Simulation summary

[SevenNet-l3i5 (machine-learned potential)] Lu2Co2Al (Immm): volume = 17.5 Å³/atom
[PET-MAD-S 1.6 (machine-learned potential)] Cd₄ZnSTe₄ (R3m): volume = 31.7 Å³/atom
[LDA (VWN)] V2Si (I4/mcm): calculated band gap = 0.00 eV
[WC] Rh₃Ga (Fmmm): density of states within about 0.4 eV of the Fermi level = 0.890 states/eV per atom
[revTPSS] Zr2HfS2Se4 (P3m1) (remark: doubtful: it includes the strain energy of another functional's geometry): formation energy = -1.46 eV/atom
[rev-vdW-DF2] CoPtGe₂Si₂ (R3̄m): density of states within about 0.2 eV of the Fermi level = 0.246 states/eV per atom
[HSE06 hybrid DFT] Al₂PAs (Pmc2₁), uniaxially strained by +1% along [100]: calculated smallest direct gap = 2.387 eV
[GGA-PBEsol] SrTaPt (P4/nmm): bulk modulus = 76 GPa